Simulation summary

amorphous phase of InGaZnO4 (270 K/ps quench), In atom (bonded to 6 O at 2.11 to 2.28 Å), quenched, defect-free, sample ID 8 by r2SCAN with semicore states (remark: such values missed their lab check, which had only other elements; a learned potential made the glass) → ¹¹⁵In quadrupolar coupling constant C_Q -181 MHz